DFT results

With HSE06+D3(BJ), we obtain for monoclinic C4H7BrINS2 (#9) (at 12 GPa) a computed band-gap energy of 3.2 eV.
Calculations on monoclinic CuCdAlSe3 (#8) with DFT-HSE06 yield a computed band-gap energy of 1.4 eV.